Ta3CrSe8, As substituting for Se (site 3 of 4) in a sheet, 1 in 24
functional: r²SCAN
remark: doubtful
net spin moment of the cell: 4.484 μB

Cd2SSe [P3m1], Ag substituting for Cd (site 2 of 6), 5.56% Ag
functional: PBEsol
remark: doubtful: the moment doesn't fit the electron count, so bands are partly filled on this k-mesh
net spin moment of the cell: 0.556 μB
largest spin moment on one atom: 0.082 μB

willemite-II silicon nitride, V_N^{×}, simulation box of 56 atoms
functional: PBEsol
net spin moment of the cell: 1 μB
largest spin moment on one atom: 0.045 μB

O1-nickel dioxide, V_Ni^{×}, simulation box of 27 atoms
functional: PBE+D3(BJ)
net spin moment of the cell: 4 μB
largest spin moment on one atom: 0.445 μB